DFT results

InGaPSb in Pmm2 by vdW-DF2 (remark: without LO-TO splitting) → highest optical phonon frequency at Γ 274 1/cm
TiRh7 in Fm-3m, +3% biaxial strain in the (001) plane, other dimensions held by r2SCAN meta-GGA → near-Fermi-level density of states (DOS, window half-width ≈ 0.2 eV) 0.945 states/eV per atom, total energy per atom referenced to zero strain 43.10 meV per atom, direction-averaged in-plane stress σip (positive for tension) 15.35 GPa
Ga2AlBP4 in Amm2, -1.5% uniaxial strain along [010] by GGA-PBEsol → total energy per atom referenced to zero strain 2.115 meV per atom, uniaxial stress σ (positive in tension) -2.537 GPa
La4Sc2O9 in Cm by r²SCAN+SOC → calculated band gap Eg 3.55 eV